{"compound": "monoclinic Cu2ZnSiS3Te (010) surface", "space_group": "Cm, No. 8", "system": "11.3 Å film", "method": "TM", "remark": "doubtful: it includes the strain energy of another functional's geometry", "surface energy σ [J m⁻²]": 0.52}
{"compound": "monoclinic InCrGaF6", "space_group": "C2, No. 5", "system": "neutral interstitial indium (In_i), 27-atom cell", "method": "DD-RSH-CAM", "calculated maximum bandgap in the neighbourhood of the Fermi energy [eV]": 3.688, "calculated energy separation between the highest filled and lowest empty states [eV]": 3.688, "M_tot per cell [μB]": 11, "largest atomic spin magnetic moment [μB]": 3.358}
{"compound": "monoclinic LaYb3S6", "space_group": "P2_1/m, No. 11", "method": "HSE03", "DOS near EF (about ±0.4 eV) [states/eV per atom]": 0.882}
{"compound": "monoclinic SrPt3P", "space_group": "C2/m, No. 12", "system": "neutral vacancy on the strontium sublattice (V_Sr), 30-atom cell", "method": "HSE06", "remark": "doubtful: the cells may differ in a second way, such as a distortion that only some of them made, so their differences needn't come from the stated change", "DOS near EF (about ±0.4 eV) [states/eV per atom]": 0.242}
{"compound": "triclinic Hf2Zr2C3 (001) surface", "space_group": "P-1, No. 2", "system": "16.8 Å film", "method": "HSE06", "electron work function [eV]": 3.17}
{"compound": "BaAu2InBi", "space_group": "I-4m2", "method": "GGA-PBEsol", "bulk modulus B0 [GPa]": 63}
{"compound": "NaP2SbS6", "space_group": "P21", "method": "r²SCAN", "a [Å]": 6.549, "b-axis length [Å]": 7.715, "lattice constant c [Å]": 9.405}
{"compound": "ErAgTe2", "space_group": "P-421m", "method": "GGA-PBEsol", "magnetic moment [Bohr magnetons per atom]": 0.69}
{"compound": "monoclinic Fe2Pt5Pd5", "space_group": "C2/m, No. 12", "method": "GGA-PBEsol", "DOS near EF (about ±0.4 eV) [states/eV per atom]": 0.984, "spin polarization around the Fermi energy [%]": -10.13, "largest atomic spin magnetic moment [μB]": 3.239}
{"compound": "FrRbK2Br4", "space_group": "P2/m", "method": "r²SCAN", "density ρ [g/cm3]": 3.554, "mean distance to the closest neighbouring atom [Å]": 3.378, "a [Å]": 8.444, "b-axis length [Å]": 4.857, "lattice constant c [Å]": 8.519, "interaxial angle β in the conventional cell [°]": 109.2}
{"compound": "Sc2NbSi2", "space_group": "P4/mbm", "system": "Hf substituting for Nb, 1 in 6", "method": "r²SCAN", "a [Å]": 6.917, "lattice constant c [Å]": 3.784, "average distance from the dopant site to its 4 nearest neighbors [Å]": 2.758, "relative change in volume per atom [%]": 0.850}
{"compound": "tetragonal LaRuFeSi2", "space_group": "I-4m2, No. 119", "method": "r²SCAN", "V/N [Å3/atom]": 17.1}